Computed values

W(110)-(2×1) with 0.5 ML of O in threefold hollow sites, surface W atom (bonded to O and 10 W, and to Cl of the adsorbate; 1.2 Å below the adsorbate-free surface's top heavy atom; one of 3 alike) beside the adsorbed product of the step HfCl4 → HfCl3* + Cl*, adsorbate coverage of 0.88 per nm²
functional: r²SCAN ΔSCF on r²SCAN+rVV10 geometries
remark: its lab check passed, but had no case like this; the product may have lower forms
core-level W 4f7/2 binding energy (from the Fermi level, calibrated to one measured line): 31.60 eV
core-level W 4f7/2 binding-energy shift (relative to the substrate's own line): 0.21 eV
initial-state part of the W 4f7/2 shift (relative to the substrate's own line): 0.39 eV
final-state (screening) part of the W 4f7/2 shift (relative to the substrate's own line): -0.18 eV